Simulation summary

1. GeSi$_7$(100) surface (P$\bar{4}$3m, #215): r²SCAN surface formation energy 1.6 J m-2
2. CaCo2Ga3 (Cmcm), (100) surface: r²SCAN surface formation energy 1.1 J m-2
3. Cu7Ga (Fm-3m): r²SCAN mass density 9.06 g/cm3, decomposition energy (negative if stable) 3 meV/atom, E$_{coh}$ 3.82 eV per atom, N(E$_F$) 0.25 per eV per atom
4. AcPt$_2$B (actinium platinum boride) (P6$_2$22, #180): r²SCAN magnetic moment per atom 0.0 Bohr magnetons per atom